Simulation summary

Formula, Space group, Case, Functional, Electron effective mass [m0]
YNbO4, Cmmm, at 6 GPa, r2SCAN, 0.86